Simulation summary

At the PET-MAD-S 1.6 (machine-learned potential) level, Mg3ZnS3Te [No. 160] (keeping the Cd3ZnS3Te lattice) shows a lowest q = 0 optical phonon frequency ν_opt (minus sign if imaginary) of 90.28 1/cm.